r2SCAN meta-GGA predicts that Th3In5 (Cmcm) has an E_f of -0.49 eV atom⁻¹.
r2SCAN meta-GGA predicts that Ca4Al6WO16 (I-4) has an E_f of -3.19 eV atom⁻¹.
r2SCAN meta-GGA gives LaNi2Sb2 (P4/nmm) an E_f of -0.74 eV atom⁻¹.
r2SCAN meta-GGA predicts that BaLa2MgRu (P4/mmm) has an E_f of -0.16 eV atom⁻¹.
r2SCAN meta-GGA gives Ta4Mo (I4/mmm) an E_f of -0.08 eV atom⁻¹.
r2SCAN meta-GGA predicts that YMg2P2 (P-3m1) has an E_f of -1.08 eV atom⁻¹.
r2SCAN+U gives Mg2V(PO4)(P2O7) (P2_1/c) an E_f of -2.69 eV atom⁻¹.
r2SCAN meta-GGA predicts that Zn5Al4 (I4/mmm) has an E_f of 0.04 eV atom⁻¹.